Calculated properties

Ti2Fe2Rh2AlGa [P-4m2] by WC -> mean density of states in a window of roughly ±0.2 eV centred on E_F 0.136 states/eV per atom
CaPdO3 [P6_3mc] by PBEsol (remark: doubtful) -> CBM effective mass 3.38 mₑ
ZrTiV2Pd12 [I4/mmm] by PBEsol+SOC -> mean density of states in a window of roughly ±0.4 eV centred on E_F 0.697 states/eV per atom, largest on-site spin moment 1.393 μ_B, maximum absolute local orbital moment 0.020 μ_B
PbHg4S3Se2 [C2/m], on the lattice of PbCd4S3Se2 by PBEsol -> mean density of states in a window of roughly ±0.2 eV centred on E_F 0.181 states/eV per atom
VSnS4 [I-4] by PET-OMat-S (machine-learned potential) -> bulk elastic modulus 9 GPa
Cs2CaMn2Te4 [C2/m], +0.8% biaxial strain in the (010) plane by r2SCAN (remark: doubtful) -> CBM effective mass 3.33 mₑ
HfSn2S5Se [Cm], at 1 GPa by TASK -> CBM effective mass 0.85 mₑ
Fr3KBrCl3 [Amm2] by PET-MAD-S 1.6 (machine-learned potential) -> volume per atom 43 Å3/atom